Simulation summary

When the Pd$_\text{Ga}$ defect in monoclinic Ga$_{2}$O$_{3}$ (charge -1, spin 1, on the Ga site with 6 O at a mean 2.00 Å, about Cs symmetry, nucleus: Ga with 6 O at 1.95 to 2.10 Å, 3.1 Å from the atom with the most spin, mean of 2 alike) is calculated with DD-PBE0 on HSE06 geometries, the e²qQ/h for ⁶⁹Ga is 13.8 MHz and the Voronoi spin population of the atom is -0.002 electrons.

When the N$_\text{i}$-Ge$_\text{Ga}$ complex in GaN (charge +1, spin 1/2, about C1 symmetry, nucleus: Ga with 4 N at 1.93 to 1.95 Å, 4.54 Å from the atom with the most spin) is calculated with PBEsol on HSE06 geometries, the e²qQ/h for ⁶⁹Ga is -4.92 MHz and the Voronoi spin population of the atom is 0.005 electrons.